| Crystal | Case | Functional | Permanent dipole moment (PDM) [D] |
|---|---|---|---|
| gaseous WHF4 | name: tetrafluorohydridotungsten | ωB97M-V without VV10//ωB97X-D3(BJ) | 0.24 |